Within optPBE-vdW, Sr3Ca5Ni2S12 in R32 (remark: doubtful: it includes the strain energy of another functional's geometry) is found to have a formation energy referenced to the R-3c phases of Ca4NiS6 and Sr4NiS6 of -2.183 meV per atom.

Within optPBE-vdW, Sr7CaNi2S12 in R32 (remark: doubtful: it includes the strain energy of another functional's geometry) is found to have a formation energy referenced to the R-3c phases of Ca4NiS6 and Sr4NiS6 of -10.40 meV per atom.